Computed values

With r2SCAN+rVV10 shifted to the HSE06 gap, we obtain for Ba2 La1 Li1 Te4 (No. 10) a refractive index at 589 nm (at 44° from a) of 2.84, a refractive index at 589 nm (along b) of 2.86 and a refractive index at 589 nm (at 25° from c) of 2.95.

Calculations on Ir2 Y2 Zr3 (No. 12) with r2SCAN yield an interband ε2 (3 eV) of 13 and an interband ε2 (5 eV) of 9.3.

With r2SCAN, we obtain for N4 Sc5 Zr1 (No. 12) a nearest neighbours (Sc–N) of 2.20 Å and a nearest neighbours (Zr–N) of 2.29 Å.

Calculations on In4 Ir1 Rh1 (No. 123) with r2SCAN yield a width of hyperbolic range of 0.00 eV and a mean interband ε2 from 800 to 2500 nm of 7.1.